Simulation summary

According to GFN1-xTB (tight binding), AlB$_4$N$_5$ (I$\bar{4}$m2, #119) (remark: without LO-TO splitting) has a highest optical phonon frequency at Γ of 1091 cm^-1.